First-principles data

| compound | symmetry | system | theory | remark | result |
|---|---|---|---|---|---|
| WMoS2Te2 | - | isolated sheet | HSE06 | doubtful | CBM depth below vacuum 3.1 eV |
| BaMgSnAs2 | Cc | - | MS0 | - | near-Fermi-level density of states (DOS, window half-width ≈ 0.4 eV) 0.124 states/eV per atom |
| RbAuTe | P63/mmc | (11-20) surface, 9.4 Å film | WC | - | VBM depth below vacuum 4.2 eV |
| cubic intermetallic NaBaHgBi(110) surface | F-43m | 11.3 Å thick film | HISS+SOC | - | CBM depth below vacuum 2.5 eV |